Simulation summary

Compound	Space group	Method	Result
Ca$_2$RhCu	P2$_1$/m, no. 11	r²SCAN	avg. Bader charge (Ca) 1.30 e; avg. Bader charge (Rh) -1.70 e; avg. Bader charge (Cu) -0.90 e
Eu$_6$CrSi$_2$S$_{14}$	P3, no. 143	r²SCAN	occupation n_5d per Eu atom 1.7; occupation n_4f per Eu atom 6.5; occupied Eu 4f band center relative to the Fermi level -0.76 eV; occupation n_3d per Cr atom 4.7; occupied Cr 3d band center relative to the Fermi level -2.08 eV; occupation n_3p per Si atom 2.1